According to LDA, B2NP [No. 187] (lattice fixed to that of B2NAs) has a lowest q = 0 optical phonon frequency ν_opt (minus sign if imaginary) of -113.1 cm-1.
At the PET-OMat-S (machine-learned potential) level, Cu4AuPd3 [No. 25] (-3% uniaxial strain parallel to [001]) shows a volume of 14 A^3/atom.